First-principles data

We ran BLYP on SrCaBr2 in R-3m (remark: doubtful: it relaxed to a cell whose proportions differ from the given one's by over 8%) and found that its V/N is 42 Å3/atom.

We ran HSE06 on Zr6Al2GaC3 in C2/m and found that its DOS near EF (about ±0.4 eV) is 0.277 states/eV per atom.

When Cs2RuClBr5 in I4mm is calculated with GGA-PBEsol, the lowest optical-branch frequency at the BZ center (negative for an imaginary mode) is 39.44 cm-1.

When InSn in P4/mmm (-1% uniaxial strain along [100]) is calculated with GGA-PBEsol (remark: doubtful: the k-mesh, or the interpolation on it, may be too coarse), the E_strained − E_unstrained is 0.610 meV atom⁻¹ and the axial stress under uniaxial loading (tensile positive) is -0.878 GPa.